NaLiGeTeO6 [R3], -1% biaxial strain in the (0001) plane by DFT-r2SCAN (remark: doubtful) => harmonic mean of the directional hole effective masses 5.405 m_0
Mn₂FePdNi₂ [P3m1, #156] by PET-OMat-S (machine-learned potential) => cell volume per atom 13 Å³ per atom